Calculated properties

Within GGA-PBEsol, rock-salt InN [Fm-3m] (-0.8% biaxial strain in the (001) plane) is found to have an energy relative to the unstrained structure of 1.683 meV per atom and an average in-plane normal stress (+ tensile, − compressive) of -2.543 GPa.